(110) chalcopyrite CuGaSe₂ surface in I4̄2d, #122, 4.0 Å thick
functional: HSE
E_vac − E_CBM: 3.36 eV
experiment: CuGaSe2 (I-42d): electron affinity = 4 eV

SnBi₂Te₄, free-standing 2D crystal
functional: WC
E_vac − E_CBM: 4.29 eV

BN in Fmm2, sheet, 4 layers
functional: revPBE
E_vac − E_CBM: 1.81 eV
experiment: BN (cubic, F-43m): electron affinity = -0.3 eV

(010) NbVO₅ surface in Cm, #8, 3.7 Å thick
functional: SCAN
E_vac − E_CBM: 4.70 eV

InNbO4 in P2/c, (001) surface, 10.3 Å film
functional: GGA-PBEsol
E_vac − E_CBM: 4.16 eV

(112̄0) MgCdTe₂ surface in R3m, #160, 4.6 Å thick
functional: GGA-PBE
E_vac − E_CBM: 3.33 eV

(112̄0) Si₂GeSn surface in R3m, #160, 4.1 Å film with H-terminated surfaces
functional: GGA-PBEsol
E_vac − E_CBM: 3.13 eV

WMoS₂Te₂ in Cm, #8, free-standing 2D crystal, 1L nanosheet
functional: LDA
E_vac − E_CBM: 4.23 eV

(112̄0) GeSiCSn surface in P3m1, #156, 3.7 Å thick
functional: GGA-PBEsol
E_vac − E_CBM: 4.10 eV

(101̄0) hexagonal CdTe surface, 11.9 Å thick
functional: RPBE+D3
E_vac − E_CBM: 3.78 eV
experiment: CdTe (cubic, F-43m): electron affinity = 4.28 eV

W₂MoS₅Se, free-standing 2D crystal
functional: HSE06@PBE
remark: doubtful
E_vac − E_CBM: 3.75 eV

(112̄0) LN-type ZnTiO₃ surface, 10.3 Å thick
functional: GGA-PBE
E_vac − E_CBM: 4.68 eV

Hf4PtS8Te2, sheet
functional: GGA-PBE
E_vac − E_CBM: 4.91 eV

(112̄0) Na₂PdC₂ surface in P3̄m1, #164, 8.9 Å thick
functional: LDA
E_vac − E_CBM: 3.39 eV

MgPb₃I₈ in P2/m, #10, free-standing 2D crystal, 1L nanosheet
functional: PBE0@PBE
E_vac − E_CBM: 2.95 eV

Mg6S3Te2Se in P31m, (10-10) surface, 12.8 Å film
functional: GGA-PBE
E_vac − E_CBM: 3.40 eV